Formula; Space group; Case; Method; Work function [eV]
Si1 Zr3(510); #86; -; r2SCAN meta-GGA; 3.53
Ni1 Zn4(231); #87; nonmagnetic calculation; r2SCAN meta-GGA; 4.48